When an O atom (bonded to 1 In and 2 Ga; 3.52 Å from the defect) at an O vacancy holding one H (charge -1; as H on metal; the missing O was bonded to 1 In and 2 Ga; nearest metals In at 1.8 Å, Ga at 1.8 Å, Ga at 2.4 Å, Zn at 2.8 Å and In at 2.9 Å) in amorphous multicomponent oxide with In, Ga and Zn cations in a mole ratio of 2:3:1 is calculated with r²SCAN (remark: not checked against measurements; a learned potential made the glass; metals trap two of the electrons, and in HSE06 such forms are almost never as stable as charge +1; without the cell's charged background, about 0.2 eV higher per unit of positive charge; with the core hole its sign may differ), the initial-state O 1s binding-energy shift (relative to its element's mean in the defect-free film) is 0.51 eV and the initial-state O 1s binding-energy shift (relative to the same atom without the defect) is -0.04 eV.

We ran r²SCAN on an O atom (neighbours Ga at 1.77 Å (which has 4 O), Ga at 1.90 Å (5 O); 3.57 Å from the defect) at an O vacancy holding one H (charge -1; as H on metal; the missing O was bonded to 3 Ga; nearest metals Ga at 1.6 Å, Ga at 2.1 Å, Ga at 2.2 Å, Zn at 3.2 Å and Ga at 3.6 Å) in amorphous Ga-Zn oxide (Ga:Zn = 5:1) (remark: not checked against measurements; a learned potential made the glass; metals trap two of the electrons; without the cell's charged background, about 0.2 eV higher per unit of positive charge; with the core hole its sign may differ) and found that its initial-state O 1s binding-energy shift (relative to its element's mean in the defect-free film) is -1.13 eV and its initial-state O 1s binding-energy shift (relative to the same atom without the defect) is -0.78 eV.

When an O atom (bonded to 3 Zn; to 1 In and 3 Zn without the defect; 3.26 Å from the defect) at an O vacancy holding one H (charge +1; as H on metal; the missing O was bonded to 1 Ga and 3 Zn; nearest metals Zn at 1.8 Å, Zn at 1.8 Å, Zn at 2.2 Å, Ga at 2.7 Å and Zn at 3.3 Å) in amorphous multicomponent oxide with In, Ga and Zn cations in a mole ratio of 1:1:2 is calculated with r²SCAN (remark: not checked against measurements; a learned potential made the glass; without the cell's charged background, about 0.2 eV higher per unit of positive charge; with the core hole its sign may differ), the initial-state O 1s binding-energy shift (relative to its element's mean in the defect-free film) is -0.42 eV and the initial-state O 1s binding-energy shift (relative to the same atom without the defect) is -0.14 eV.

When an O atom (bonded to 3 In and 1 Ga; to 3 In without the defect; 3.70 Å from the defect) at interstitial H (charge -1; as a hydroxyl; nearest metals Zn at 2.5 Å, Zn at 2.5 Å, In at 2.7 Å, Ga at 2.7 Å and Zn at 3.2 Å) in amorphous multicomponent oxide with In, Ga and Zn cations in a mole ratio of 2:1:3 is calculated with r²SCAN (remark: not checked against measurements; a learned potential made the glass; it may ionize in a larger cell; metals trap two of the electrons, and in HSE06 such forms are almost never as stable as charge +1; without the cell's charged background, about 0.2 eV higher per unit of positive charge; with the core hole its sign may differ), the initial-state O 1s binding-energy shift (relative to its element's mean in the defect-free film) is -0.16 eV and the initial-state O 1s binding-energy shift (relative to the same atom without the defect) is -0.12 eV.

We ran r²SCAN on an O atom (neighbours Ga at 1.87 Å (which has 5 O), In at 2.06 Å (5 O), In at 2.13 Å (6 O); 2.66 Å from the defect) at an O vacancy holding one H (charge -1; as H on metal; the missing O was bonded to 2 Ga and 1 Zn; nearest metals Zn at 1.6 Å, Ga at 1.7 Å, Ga at 1.9 Å, Ga at 3.2 Å and Ga at 3.2 Å) in amorphous multicomponent oxide with In, Ga and Zn cations in a mole ratio of 1:4:1 (remark: not checked against measurements; a learned potential made the glass; metals trap two of the electrons, and in HSE06 such forms are almost never as stable as charge +1; without the cell's charged background, about 0.2 eV higher per unit of positive charge; with the core hole its sign may differ) and found that its initial-state O 1s binding-energy shift (relative to its element's mean in the defect-free film) is -0.56 eV and its initial-state O 1s binding-energy shift (relative to the same atom without the defect) is -0.68 eV.

We ran r²SCAN on an O atom (bonded to 1 In and 3 Zn; 3.15 Å from the defect) at an O vacancy (charge +2; the missing O was bonded to 1 In and 3 Zn; nearest metals Zn at 2.2 Å, Zn at 2.4 Å, Zn at 2.4 Å, In at 2.6 Å and Zn at 3.1 Å) in amorphous ternary oxide containing indium and zinc in a mole ratio of 1 to 3 (remark: not checked against measurements; a learned potential made the glass; without the cell's charged background, about 0.2 eV higher per unit of positive charge; with the core hole its sign may differ) and found that its initial-state O 1s binding-energy shift (relative to its element's mean in the defect-free film) is -0.21 eV and its initial-state O 1s binding-energy shift (relative to the same atom without the defect) is 0.11 eV.

We ran r²SCAN on an O atom (bonded to 3 Ga; 3.09 Å from the defect) at an O vacancy with two H 4.0 and 5.8 Å away (charge +2; as one H on metal and a hydroxyl; the missing O was bonded to 3 Ga; the metals nearest to the vacant site are Ga at 2.1 Å, Ga at 2.2 Å, Ga at 2.6 Å, Ga at 2.8 Å and Ga at 3.0 Å) in amorphous ternary oxide containing indium and gallium in a mole ratio of 1 to 5 (remark: not checked against measurements; a learned potential made the glass; includes a lasting rearrangement of the glass; without the cell's charged background, about 0.2 eV higher per unit of positive charge; with the core hole its sign may differ) and found that its initial-state O 1s binding-energy shift (relative to its element's mean in the defect-free film) is -0.20 eV and its initial-state O 1s binding-energy shift (relative to the same atom without the defect) is -0.24 eV.

We ran r²SCAN on an O atom (bonded to 2 In, 1 Ga and 1 Zn; 2.67 Å from the defect) at an O vacancy holding one H (charge -1; as H on metal; the missing O was bonded to 2 In and 1 Ga; nearest metals Ga at 1.6 Å, In at 1.7 Å, In at 2.4 Å, Zn at 3.3 Å and Zn at 3.7 Å) in amorphous multicomponent oxide with In, Ga and Zn cations in a mole ratio of 5:1:6 (remark: not checked against measurements; a learned potential made the glass; it may ionize in a larger cell; metals trap two of the electrons, and in HSE06 such forms are almost never as stable as charge +1; without the cell's charged background, about 0.2 eV higher per unit of positive charge; with the core hole its sign may differ) and found that its initial-state O 1s binding-energy shift (relative to its element's mean in the defect-free film) is -0.04 eV and its initial-state O 1s binding-energy shift (relative to the same atom without the defect) is -0.14 eV.